Simulation summary

We ran HSE06 + spin-orbit coupling on electron transport in Mg2Al2Te2S3 (space group P-3m1) and found that its peak thermoelectric power factor per relaxation time at room temperature is 13 ×10¹⁰ W/(m K² s), its peak thermoelectric power factor per relaxation time at 600 K is 35 ×10¹⁰ W/(m K² s) and its peak thermoelectric power factor per relaxation time at 900 K is 63 ×10¹⁰ W/(m K² s).